DFT results

Formula  Symmetry  Method  Volume [Å³/atom]
La₂YScBi₄  P2/m  r2SCAN+rVV10  33